crystal & space group & functional & result \\
\hline
CaFeSn(PO$_{4}$)$_{3}$ & R3c & r2SCAN+U shifted to the HSE06 gap & refractive index at long wavelengths 1.67; electronic permittivity 2.79; refractive index at 589 nm 1.70; birefringence at long wavelengths 0.021; birefringence at 589 nm 0.019; Abbe number 34 \\
Nd$_{2}$(C$_{3}$H$_{2}$O$_{6}$)$_{3}$·6H$_{2}$O & R32 & r2SCAN+rVV10 shifted to the HSE06 gap & refractive index at long wavelengths 1.54; electronic permittivity 2.39; refractive index at 589 nm 1.56; birefringence at long wavelengths 0.038; birefringence at 589 nm 0.039; Abbe number 60 \\
AgCuCdSiSe4 & I-4 & r2SCAN shifted to the HSE06 gap & refractive index at long wavelengths 2.69; electronic permittivity 7.21; refractive index at 589 nm 2.91; birefringence at long wavelengths 0.026; birefringence at 589 nm 0.112; onset of direct absorption at 1 per μm 1.42 eV \\
Rb$_{2}$U$_{2}$O$_{7}$ & P2$_{1}$/c & r2SCAN shifted to the HSE06 gap & refractive index at long wavelengths 1.91; electronic permittivity 3.64; refractive index at 589 nm 1.96; birefringence at long wavelengths 0.073; birefringence at 589 nm 0.055; Abbe number 23 \\
Li3NpV2Se6 & P-1 & r2SCAN shifted to the HSE06 gap & refractive index at long wavelengths 2.89; electronic permittivity 8.33; refractive index at 589 nm 2.92; birefringence at long wavelengths 0.665; birefringence at 589 nm 0.736; onset of direct absorption at 1 per μm 1.37 eV \\
Bi2Fe2Ga2O9 & Pbam & r2SCAN+U shifted to the HSE06 gap & refractive index at long wavelengths 2.10; electronic permittivity 4.39; refractive index at 589 nm 2.17; birefringence at long wavelengths 0.012; birefringence at 589 nm 0.013; Abbe number 20 \\
Na$_{2}$MnF$_{4}$ & Pbam & r2SCAN+U shifted to the HSE06 gap & refractive index at long wavelengths 1.41; electronic permittivity 1.98; refractive index at 589 nm 1.42; birefringence at long wavelengths 0.013; birefringence at 589 nm 0.013; Abbe number 77 \\
SbS$_{8}$Cl$_{3}$ & P$\bar{1}$ & r2SCAN+rVV10 shifted to the HSE06 gap & refractive index at long wavelengths 2.17; electronic permittivity 4.73; refractive index at 589 nm 2.27; birefringence at long wavelengths 0.289; birefringence at 589 nm 0.336; Abbe number 16 \\